First-principles data

According to PBEsol, tetragonal Ba2TiSnO6 [P4/mmm, no. 123] (ε_[100] = +1%, uniaxial) has a conduction-band effective mass of 0.39 mₑ.
At the PBEsol level, α-Cr2O3 (remark: doubtful: the k-points may have missed a band edge, or a crossing of bands) shows a conduction-band effective mass of 1.88 mₑ.
According to r²SCAN, TiSi3C4 [P3m1] has a conduction-band effective mass of 0.91 mₑ.
At the PBE level, monoclinic Si2CO6 [C2, no. 5] (ε_[010] = -1.2%, uniaxial) shows a conduction-band effective mass of 0.75 mₑ.
According to PBEsol, monoclinic ordered In1.5Al0.5BN3 [Cm, no. 8] (at p = 2.5 GPa) has a conduction-band effective mass of 0.22 mₑ.
According to r²SCAN, tetragonal Sc2AsPO8 [I-4m2, no. 119] (+1.5% (001) biaxial strain) has a conduction-band effective mass of 0.90 mₑ.
According to r²SCAN, cubic Rb3Bi [Fm-3m, no. 225] (at p = 2 GPa) has a conduction-band effective mass of 0.13 mₑ.
At the PBE level, a 2D sheet of BiSb3Te6 (in-plane εxx = εyy = +2%) shows a conduction-band effective mass of 0.09 mₑ.